{"formula": "a-Al2O3 (7.2 OH/nm²)", "case": "reaction [C6H6N]* + Ru(EtCp)2 → EtCp* + [C6H6N]Ru(EtCp) (Ru(EtCp)2 = bis(ethylcyclopentadienyl)ruthenium) at a full inhibitor layer of aniline (bound by aniline + OH* → C6H6N* + H2O; 4.5 per nm²), 1.11 nm² supercell, gas pressure 10 Pa", "xc": "transition-state theory on r2SCAN+rVV10", "remark": "not checked against measurements; a surface atom is drawn up, over an unknown barrier; an inhibitor lifts off the surface, over an unknown barrier; from a constrained structure, not a true saddle; one patch of a glass that a learned potential made; the slab has a lower form; with estimated vibrations", "Arrhenius activation energy of the reaction from the adsorbed state (250 °C) [eV]": 6.11, "log10 of the prefactor of the reaction from the adsorbed state in s⁻¹ (250 °C)": 11.9, "log10 of the rate constant of the reaction from the adsorbed state in s⁻¹ (250 °C)": -47.0, "log10 of the reaction probability per collision (250 °C)": -59.8}
{"formula": "gaseous VH4", "case": "name: vanadium tetrahydride", "xc": "ωB97M-V without VV10//ωB97X-D3(BJ)", "remark": "not checked against measurements", "mean static electronic polarizability [Å³]": 6.74}
{"formula": "gaseous BiBr3", "case": "name: bismuth tribromide", "xc": "PBE0-D3(BJ)//ωB97X-D3(BJ)", "remark": "not checked against measurements", "vertical ionization energy [eV]": 9.85, "adiabatic ionization energy [eV]": 9.58, "vertical electron affinity [eV]": 1.64, "adiabatic electron affinity [eV]": 2.44, "anion vertical detachment energy [eV]": 3.73}
{"formula": "the gas-phase reaction B(NH2)2(NMe2) → B(NH2)(NMe2) + NH2", "xc": "a collision-limit estimate on ωB97M(2)//PBE0-D3(BJ)", "remark": "not checked against measurements", "log10 of an upper bound on the high-pressure rate constant in s⁻¹ (200 °C)": -38.4, "log10 of an upper bound on the high-pressure rate constant in s⁻¹ (300 °C)": -28.4, "log10 of an upper bound on the high-pressure rate constant in s⁻¹ (400 °C)": -21.4}